Calculated properties

Formula & System & Theory & Remark & Static dielectric constant perpendicular to c at fixed strain & Static dielectric constant along c at fixed strain \\
\hline
wurtzite-structure AlN containing 4.17 at.% indium and 4.17 at.% lutetium relative to total cations & relaxed lattice parameters and positions (zero stress), one Al44In2Lu2N48 SQS, no configurational averaging & r2SCAN+rVV10 & - & 8.13 & 9.67 \\
wurtzite-structure GaN containing 12.5 at.% beryllium and 12.5 at.% titanium relative to total cations & relaxed lattice parameters and positions (zero stress), one Ga36Be6Ti6N48 SQS, no configurational averaging & DFT-PBEsol & not checked against measurements & 11.56 & 14.04 \\
wurtzite GaN with Sc on 8.33% of the cation sites & (0001) film at 0% biaxial strain, one quasi-random Ga44Sc4N48 cell & r2SCAN+rVV10 & not checked against measurements & 9.84 & 11.10 \\
wurtzite GaN with Be on 16.7% of the cation sites and Si on 16.7% of the cation sites & stress-free, one quasi-random Ga32Be8Si8N48 cell & r2SCAN+rVV10 & not checked against measurements & 9.94 & 10.83 \\
GaN (wurtzite), Gd content 8.33% of cation sites & (0001) film, in-plane biaxial strain -3%, a single quasi-random Ga44Gd4N48 configuration & DFT (LDA) & not checked against measurements & 9.86 & 11.23 \\
wurtzite-structure AlN containing 16.7 at.% calcium and 16.7 at.% zirconium relative to total cations & (0001) film, in-plane biaxial strain +2%, a single quasi-random Al32Ca8Zr8N48 configuration & DFT-r2SCAN & not checked against measurements & 10.60 & 14.16 \\
AlN (wurtzite), La content 16.7% of cation sites & (0001) film, in-plane biaxial strain +1%, a single quasi-random Al40La8N48 configuration & DFT-PBEsol & not checked against measurements & 12.07 & 14.19 \\
wurtzite GaN with Ca on 4.17% of the cation sites and Nb on 2.08% of the cation sites & stress-free, one quasi-random Ga45Ca2NbN48 cell & DFT-HSE06 & not checked against measurements & 9.73 & 10.95 \\